DFT results

uncovered Ru(0001) compared with a SiOCH surrogate, methylated amorphous SiO2 carrying 2.8 Si-bound CH3 and 1.4 OH per nm², initial uptake of RuO4 after the inhibitor 3-hexyne (100 Pa; a layer with a one-molecule gap in each cell wherever it stays), precursor supplied at 10 Pa
functional: transition-state theory on rev-vdW-DF2//r2SCAN+rVV10 (no better than guessing on published processes)
remark: this method missed its lab check on sticking probabilities; first steps on ideal surfaces, not a film's selectivity; one patch of a glass that a learned potential made; the slab may have a lower form; this approach missed its lab check on selectivity; uptake on Ru(0001) may be too high; uptake on SiOCH may be too low
log10 of the Ru(0001)/SiOCH uptake rate ratio at 150 °C: 13.8
log10 of the Ru(0001)/SiOCH uptake rate ratio at 250 °C: 11.9
log10 of the Ru(0001)/SiOCH uptake rate ratio at 350 °C: 10.6